Relaxed structures from a DFT study of the reaction N-H* + LaCp3 → N-La(C5H5)2* + CpH (first ligand exchange) on β-Si3N4(0001) with 6.0 NH2 and 6.0 NH per nm²

They can include metastable forms, forms that only their symmetry keeps from distorting, and reference structures, such as a clean host or a free molecule. Many lattices were held, and may come from another functional. Learned potentials proposed many of the starting structures, and made any amorphous part.

A slab (10 C, 54 H, 1 La, 69 N and 45 Si atoms), relaxed in r2SCAN+rVV10 with the first 60 atoms held:
179
Lattice="13.1581 0 0 -6.5791 11.3953 0 0 0 27.5" pbc="T T F"
H 10.907 0.976 6
H 6.859 1.361 6
H 1.971 1.461 6
H 4.328 4.775 6
H 0.28 5.159 6
H 8.55 5.26 6
H -2.251 8.573 6
H 6.859 8.958 6
H 1.971 9.058 6
H 4.546 1.866 6.36
H -0.657 2.727 6.36
H 9.269 3.005 6.359
H -2.033 5.664 6.36
H 5.922 6.525 6.36
H 2.689 6.803 6.359
H 4.546 9.463 6.36
H -0.657 10.323 6.36
H -3.89 10.602 6.359
N 8.772 0 7.197
Si 10.487 0.212 7.197
Si 7.731 1.379 7.197
Si 1.52 2.207 7.197
N -0.203 2.392 7.197
N 4.609 2.426 7.197
N 8.752 2.779 7.197
N 2.193 3.798 7.197
Si 3.908 4.011 7.197
Si 1.152 5.177 7.197
Si 8.099 6.006 7.197
N -1.97 6.225 7.197
N 6.376 6.191 7.197
N 2.173 6.577 7.197
N -4.386 7.597 7.197
Si -2.672 7.809 7.197
Si 7.731 8.975 7.197
Si 1.52 9.804 7.197
N -0.203 9.989 7.197
N 4.609 10.023 7.197
N -4.406 10.375 7.197
N 4.386 0 8.649
N 10.985 1.02 8.649
N 1.97 1.372 8.649
N 6.783 1.406 8.649
Si 5.059 1.591 8.649
Si -1.152 2.42 8.649
Si 9.251 3.586 8.649
N -2.193 3.799 8.649
N 4.406 4.818 8.649
N 0.203 5.205 8.649
N 8.549 5.171 8.649
Si -1.52 5.389 8.649
Si 5.427 6.218 8.649
Si 2.672 7.384 8.649
N 4.386 7.597 8.649
N -2.173 8.617 8.649
N 1.97 8.969 8.649
N 6.782 9.003 8.649
Si 5.059 9.188 8.649
Si -1.152 10.017 8.649
Si -3.908 11.183 8.649
Si 10.498 0.192 10.093
Si 7.741 1.387 10.102
Si 1.507 2.207 10.101
N -0.216 2.4 10.093
N 4.621 2.41 10.097
N 8.76 2.792 10.095
N 2.194 3.797 10.132
Si 3.916 3.996 10.1
Si 1.158 5.186 10.098
Si 8.089 6.013 10.097
N -1.962 6.217 10.093
N 6.365 6.187 10.092
N 2.178 6.585 10.086
N -4.388 7.605 10.128
Si -2.667 7.804 10.103
Si 7.725 8.991 10.11
Si 1.507 9.802 10.098
N -0.217 9.989 10.096
N 4.614 10.003 10.101
N -4.401 10.391 10.097
N 2.194 11.392 10.134
N 10.975 1.031 11.532
Si -1.165 2.42 11.549
Si 9.25 3.611 11.546
N 8.536 5.183 11.548
Si 5.416 6.209 11.546
Si 2.681 7.39 11.536
N 1.951 8.959 11.547
N 1.954 1.376 11.556
N 6.806 1.417 11.562
Si 5.085 1.586 11.559
N 4.415 4.796 11.554
N 0.215 5.226 11.555
Si -1.506 5.4 11.558
N 4.387 7.584 11.626
N -2.163 8.603 11.56
N 6.778 9.015 11.565
Si 5.043 9.2 11.615
Si -1.151 10.003 11.565
Si -3.905 11.199 11.555
N 4.395 -0.001 11.654
N -2.191 3.812 11.651
N -0.158 2.429 12.938
N 4.574 2.451 12.943
N 8.751 2.735 12.927
N 6.422 6.215 12.932
N -2.017 6.264 12.944
N 2.21 6.498 12.926
N -0.133 10.021 12.948
N -4.404 10.332 12.942
Si 10.501 0.166 12.954
Si 7.731 1.369 13.03
Si 1.543 2.208 13.017
Si 3.904 4.017 13.013
Si 1.147 5.155 13.011
Si 8.118 6.01 13.011
Si -2.693 7.833 13.022
Si 7.719 8.972 13.008
Si 1.57 9.814 12.999
N 4.51 10.004 12.981
N 8.761 7.6 13.148
N 8.788 0.012 13.193
N 2.197 3.798 13.173
H 3.018 6.356 13.54
H 4.148 1.819 13.623
H -0.471 3.139 13.605
H -2.429 5.629 13.629
H -3.626 10.242 13.601
H -0.467 10.717 13.618
H 9.381 2.905 13.702
H 6.009 6.731 13.702
H 1.942 7.87 14.137
H 12.089 1.169 14.303
N 6.742 1.318 14.438
N 2.113 1.391 14.422
N 4.326 4.935 14.422
N 0.145 5.097 14.416
N 8.659 5.172 14.424
N -2.296 8.747 14.428
N 2.044 8.859 14.404
H 1.911 0.41 14.543
N 11.15 0.8 14.47
H -0.531 5.839 14.539
N 6.802 9.09 14.506
H 6.051 2.045 14.559
H 8.198 4.289 14.604
H 5.307 5.083 14.618
H -1.33 8.971 14.617
H 7.132 9.95 14.945
H 10.631 1.497 14.989
H 8.57 5.767 15.242
H 7.118 8.366 15.166
H 1.409 9.032 15.177
H 7.22 1.106 15.303
H 2.071 1.903 15.292
H 3.841 4.646 15.263
H 0.633 4.896 15.279
H -2.811 8.506 15.266
La 4.319 9.725 15.457
H 0.918 10.689 16.274
H 9.24 1.306 16.549
H 6.385 5.812 16.551
C 6.627 6.831 16.833
H 8.862 6.854 16.803
C 1.842 10.657 16.841
C 9.341 0.315 16.977
C 7.922 7.371 16.965
C 5.697 7.814 17.248
C 7.802 8.69 17.447
H 4.65 7.619 17.469
C 6.439 8.969 17.632
C 2.302 9.57 17.621
H -4.537 9.364 17.668
H 1.799 8.618 17.75
C 3.794 11.283 17.847
H 6.052 9.861 18.106
H 11.209 0.488 18.184
C 3.49 9.969 18.26
H 4.071 9.366 18.944

A slab (10 C, 54 H, 1 La, 69 N and 45 Si atoms), relaxed in r2SCAN+rVV10 with the first 60 atoms held:
179
Lattice="13.1581 0 0 -6.5791 11.3953 0 0 0 27.5" pbc="T T F"
H 10.907 0.976 6
H 6.859 1.361 6
H 1.971 1.461 6
H 4.328 4.775 6
H 0.28 5.159 6
H 8.55 5.26 6
H -2.251 8.573 6
H 6.859 8.958 6
H 1.971 9.058 6
H 4.546 1.866 6.36
H -0.657 2.727 6.36
H 9.268 3.005 6.359
H -2.033 5.664 6.36
H 5.922 6.525 6.36
H 2.69 6.803 6.359
H 4.546 9.463 6.36
H -0.657 10.323 6.36
H -3.89 10.602 6.359
N 8.772 0 7.197
Si 10.487 0.212 7.197
Si 7.731 1.378 7.197
Si 1.52 2.207 7.197
N -0.203 2.392 7.197
N 4.609 2.426 7.197
N 8.752 2.779 7.197
N 2.193 3.798 7.197
Si 3.908 4.011 7.197
Si 1.152 5.177 7.197
Si 8.099 6.006 7.197
N -1.97 6.225 7.197
N 6.376 6.19 7.197
N 2.173 6.577 7.197
N -4.386 7.597 7.197
Si -2.672 7.809 7.197
Si 7.731 8.975 7.197
Si 1.52 9.804 7.197
N -0.203 9.989 7.197
N 4.609 10.023 7.197
N -4.406 10.375 7.197
N 4.386 0 8.649
N 10.985 1.02 8.649
N 1.97 1.372 8.649
N 6.782 1.406 8.649
Si 5.059 1.591 8.649
Si -1.152 2.42 8.649
Si 9.251 3.586 8.649
N -2.193 3.798 8.649
N 4.406 4.818 8.649
N 0.203 5.205 8.649
N 8.549 5.171 8.649
Si -1.52 5.39 8.649
Si 5.427 6.218 8.649
Si 2.672 7.384 8.649
N 4.386 7.597 8.649
N -2.173 8.617 8.649
N 1.97 8.969 8.649
N 6.782 9.003 8.649
Si 5.059 9.188 8.649
Si -1.152 10.017 8.649
Si -3.908 11.183 8.649
N 8.773 0.002 10.136
Si 10.498 0.203 10.116
Si 7.741 1.389 10.1
Si 1.503 2.207 10.103
N -0.223 2.385 10.1
N 4.623 2.411 10.1
N 8.758 2.795 10.095
N 2.194 3.796 10.129
Si 3.915 3.996 10.103
Si 1.161 5.187 10.1
Si 8.082 6.009 10.096
N -1.96 6.213 10.094
N 6.359 6.189 10.092
N 2.181 6.587 10.089
N -4.387 7.597 10.126
Si -2.668 7.797 10.099
Si 7.738 8.989 10.101
Si 1.51 9.807 10.096
N -0.216 9.996 10.096
N 4.618 10.011 10.092
N -4.396 10.39 10.095
Si 9.253 3.613 11.547
N 8.53 5.18 11.549
Si 2.669 7.397 11.548
N 1.958 8.974 11.539
Si -1.165 10.006 11.549
N 10.983 0.993 11.58
N 1.957 1.379 11.556
N 6.802 1.417 11.565
Si 5.08 1.588 11.564
Si -1.167 2.393 11.567
N -2.188 3.798 11.65
N 4.419 4.792 11.558
N 0.219 5.213 11.553
Si -1.497 5.384 11.553
Si 5.413 6.205 11.552
N 4.386 7.594 11.637
N -2.177 8.607 11.55
N 6.796 9.021 11.553
Si 5.074 9.183 11.552
Si -3.911 11.202 11.554
N 4.389 0.002 11.653
N -0.156 2.412 12.944
N 8.776 2.731 12.934
N 6.421 6.228 12.931
N -2.011 6.259 12.93
N 2.184 6.502 12.918
N -0.147 9.992 12.923
N 4.566 10.033 12.934
N -4.407 10.332 12.937
Si 7.76 1.362 13.004
Si 1.536 2.202 13.024
N 4.589 2.448 12.96
Si 3.906 4.021 13.025
Si 1.15 5.147 13.016
Si 8.114 6.027 13.003
Si -2.684 7.826 13.009
Si 7.717 8.974 13.019
Si 1.55 9.786 13.012
Si 10.509 0.218 13.09
N 2.203 3.787 13.182
N -4.387 7.615 13.17
N 2.189 11.379 13.21
H 4.15 1.822 13.637
H 9.575 2.655 13.568
H -0.502 3.069 13.644
H -2.447 5.629 13.606
H 2.944 6.46 13.599
H 6.083 6.91 13.611
H 4.174 9.393 13.625
H -3.673 10.334 13.643
H -0.651 10.279 13.752
N 2.104 1.374 14.435
N 4.343 4.931 14.425
N 0.148 5.082 14.417
N 8.688 5.212 14.396
N -2.206 8.69 14.445
N 2.119 8.909 14.366
N 6.725 8.902 14.429
H 1.828 7.949 14.484
H 1.73 0.448 14.597
N 10.841 0.992 14.558
N 6.978 1.551 14.574
H 6.345 2.351 14.57
H 8.432 4.252 14.565
H 5.316 5.167 14.559
H -0.533 5.815 14.558
H 6.061 9.65 14.58
H 11.792 1.332 14.65
H -1.232 8.589 14.703
H 6.423 0.758 14.889
H 8.75 5.752 15.246
H -2.781 8.452 15.245
H 2.168 9.409 15.239
H 2.042 1.935 15.276
H 3.902 4.64 15.287
H 0.603 4.827 15.283
H 7.21 8.658 15.283
H -2.328 4.104 15.439
H 0.303 9.933 16.124
La 9.218 1.198 16.279
C 10.618 3.664 16.404
H -0.741 2.407 16.76
C 0.835 10.404 16.941
H 8.614 4.506 16.959
C 11.455 2.77 17.101
H 2.722 9.202 17.107
C 9.454 3.862 17.187
C 2.102 10.024 17.446
H 5.973 0.565 17.623
C 6.928 0.068 17.741
C 10.816 2.414 18.31
C 9.583 3.096 18.366
C 2.395 10.857 18.55
C 7.883 0.335 18.739
H 11.211 1.751 19.07
H 8.871 3.064 19.178
H 3.279 10.796 19.172
H 7.793 1.078 19.519

A slab (10 C, 54 H, 1 La, 69 N and 45 Si atoms), relaxed in r2SCAN+rVV10 with the first 60 atoms held:
179
Lattice="13.1581 0 0 -6.5791 11.3953 0 0 0 27.5" pbc="T T F"
H 10.907 0.976 6
H 6.859 1.361 6
H 1.971 1.461 6
H 4.328 4.775 6
H 0.28 5.159 6
H 8.55 5.26 6
H -2.251 8.573 6
H 6.859 8.958 6
H 1.971 9.058 6
H 4.546 1.866 6.36
H -0.657 2.727 6.36
H 9.268 3.005 6.359
H -2.033 5.664 6.36
H 5.922 6.525 6.36
H 2.69 6.803 6.359
H 4.546 9.463 6.36
H -0.657 10.323 6.36
H -3.89 10.602 6.359
N 8.772 0 7.197
Si 10.487 0.212 7.197
Si 7.731 1.378 7.197
Si 1.52 2.207 7.197
N -0.203 2.392 7.197
N 4.609 2.426 7.197
N 8.752 2.779 7.197
N 2.193 3.798 7.197
Si 3.908 4.011 7.197
Si 1.152 5.177 7.197
Si 8.099 6.006 7.197
N -1.97 6.225 7.197
N 6.376 6.19 7.197
N 2.173 6.577 7.197
N -4.386 7.597 7.197
Si -2.672 7.809 7.197
Si 7.731 8.975 7.197
Si 1.52 9.804 7.197
N -0.203 9.989 7.197
N 4.609 10.023 7.197
N -4.406 10.375 7.197
N 4.386 0 8.649
N 10.985 1.02 8.649
N 1.97 1.372 8.649
N 6.782 1.406 8.649
Si 5.059 1.591 8.649
Si -1.152 2.42 8.649
Si 9.251 3.586 8.649
N -2.193 3.798 8.649
N 4.406 4.818 8.649
N 0.203 5.205 8.649
N 8.549 5.171 8.649
Si -1.52 5.39 8.649
Si 5.427 6.218 8.649
Si 2.672 7.384 8.649
N 4.386 7.597 8.649
N -2.173 8.617 8.649
N 1.97 8.969 8.649
N 6.782 9.003 8.649
Si 5.059 9.188 8.649
Si -1.152 10.017 8.649
Si -3.908 11.183 8.649
N 8.768 0 10.134
Si 10.49 0.209 10.116
Si 7.74 1.394 10.094
Si 1.502 2.203 10.105
N -0.224 2.381 10.101
N 4.611 2.412 10.088
N 8.764 2.791 10.09
N 2.189 3.795 10.13
Si 3.909 3.997 10.098
Si 1.158 5.186 10.103
Si 8.088 6.006 10.101
N -1.961 6.211 10.094
N 6.362 6.189 10.093
N 2.182 6.589 10.093
N -4.382 7.597 10.128
Si -2.661 7.796 10.103
Si 7.742 8.986 10.096
Si 1.507 9.806 10.097
N -0.218 9.984 10.1
N 4.612 10.012 10.098
N -4.395 10.388 10.094
N 6.791 1.432 11.537
Si 5.07 1.588 11.547
Si 9.262 3.6 11.548
N 4.402 4.805 11.549
N 8.535 5.168 11.549
N 6.797 9.005 11.545
N 10.959 1.008 11.578
N 1.951 1.374 11.559
Si -1.17 2.392 11.567
N -2.183 3.798 11.641
N 0.216 5.222 11.555
Si -1.5 5.383 11.554
Si 5.418 6.202 11.553
Si 2.671 7.391 11.554
N -2.159 8.591 11.562
N 1.962 8.971 11.551
Si 5.075 9.186 11.552
Si -1.156 9.995 11.567
Si -3.906 11.2 11.555
N 4.39 7.595 11.655
N -2.183 11.389 11.653
N 4.523 2.455 12.911
N 8.779 2.724 12.924
N -2.007 6.244 12.94
N 6.428 6.207 12.933
N 2.176 6.518 12.937
N 4.559 10.068 12.921
N -4.397 10.315 12.93
Si 7.721 1.39 12.993
Si 1.523 2.201 13.028
N -0.173 2.382 12.954
Si 3.873 4.028 13.006
Si 1.129 5.164 13.025
Si 8.124 5.991 13.015
Si -2.674 7.812 13.024
Si 7.746 8.945 12.989
Si 1.548 9.816 12.998
N -0.152 9.99 12.97
Si 10.484 0.26 13.1
N 8.744 0.009 13.195
N 2.172 3.798 13.181
N 8.78 7.58 13.164
H 4.103 1.821 13.594
H 9.52 2.66 13.625
H -2.422 5.607 13.622
H 2.938 6.426 13.611
H 6.079 6.873 13.621
H -3.639 10.26 13.613
H -0.469 10.728 13.604
H -0.543 2.997 13.678
H 4.685 9.527 13.767
N 6.66 1.41 14.33
H 2.914 8.468 14.338
N 2.111 1.373 14.425
H 5.984 2.164 14.351
N 4.328 4.93 14.413
N 0.139 5.104 14.435
N 8.683 5.165 14.421
N -2.257 8.719 14.43
N 6.753 8.9 14.402
H 5.316 5.108 14.539
N 2.07 9.012 14.501
H 1.822 0.413 14.552
N 10.732 0.909 14.644
H 8.385 4.209 14.56
H -0.535 5.841 14.583
H -1.289 8.967 14.578
H 6.313 9.776 14.647
H 1.388 8.317 14.796
H 11.684 1.188 14.861
H 7.037 1.226 15.247
H 7.243 8.556 15.22
H 2.049 1.893 15.291
H 3.907 4.594 15.271
H 0.621 4.855 15.289
H 8.642 5.698 15.28
H -2.711 8.443 15.291
H -0.754 10.905 15.829
H 5.134 8.464 16.175
H 6.294 10.928 16.177
La 2.811 10.977 16.243
C -0.108 10.904 16.695
C 4.965 9.264 16.884
C 5.575 10.54 16.884
H 0.141 8.735 17.135
H 6.704 1.689 17.154
C 6.949 0.656 17.373
C 0.351 9.767 17.393
C 4.105 9.196 18.008
C 5.077 11.26 17.989
H 11.938 0.873 18.267
H 3.507 8.34 18.291
C 7.704 0.217 18.488
C 1.091 10.203 18.506
C 4.186 10.423 18.693
H 8.173 0.855 19.226
H 1.563 9.566 19.24
H 3.659 10.683 19.6
